{"compound": "trigonal Zn6SSe3Te2", "space_group": "P3m1", "system": "external pressure of 1.5 GPa", "method": "DFT (PBE)", "lattice constant a [Å]": 4.091, "cell parameter along the c axis [Å]": 20.04, "volumetric mass density [g/cm³]": 5.240, "average nearest-neighbour interatomic distance [Å]": 2.460, "minimum first-shell distance around Te [Å]": 2.580, "distance from tellurium to the furthest atom in its first coordination sphere [Å]": 2.641}
{"compound": "NiMo", "space_group": "P-6m2", "method": "DFT (PBEsol)", "volumetric mass density [g/cm³]": 9.908, "average nearest-neighbour interatomic distance [Å]": 2.618, "lattice constant a [Å]": 2.655, "cell parameter along the c axis [Å]": 4.245, "mean bond length between the Mo site and its 12 nearest neighbours [Å]": 2.637}
{"compound": "rhombohedral MgZnSn2O6", "space_group": "R3", "method": "WC", "calculated band gap [eV]": 1.9}
{"compound": "2H-SiC", "space_group": "P63mc", "system": "-1% uniaxial strain along [0001]", "method": "DFT (PBEsol)", "calculated smallest direct gap [eV]": 3.776, "measured": "unstrained SiC (cubic, F-43m): smallest direct gap 6.0 eV (300 K)"}
{"compound": "tetragonal Ba2PbSnO6", "space_group": "P4/mmm", "method": "r2SCAN meta-GGA", "remark": "doubtful: it includes the strain energy of another functional's geometry", "ΔHf [eV atom⁻¹]": -2.2}
{"compound": "tetragonal Cu2GaBSe4", "space_group": "I-4", "method": "vdW-DF-cx", "remark": "doubtful: it includes the strain energy of another functional's geometry", "ΔHf [eV atom⁻¹]": -0.3}
{"compound": "Hf3TaSe8", "system": "two-dimensional structure", "method": "DFT (PBEsol)", "calculated band gap [eV]": 0.0}
{"compound": "cubic AgCu2Al", "space_group": "F-43m", "system": "external pressure of 1.5 GPa", "method": "DFT (PBE)", "DOS near EF (about ±0.2 eV) [states/eV per atom]": 0.270, "Fermi-surface average of vF [10⁵ m/s]": 12.37}